Crystal & Symmetry & Method & Enthalpy of mixing ΔH$_{mix}$ from the Fm$\bar{3}$m end members LiF and NaF [meV/atom] \\
\hline
NaLi$_{7}$F$_{8}$ & Fm$\bar{3}$m, no. 225 & PBEsol & 31.53 \\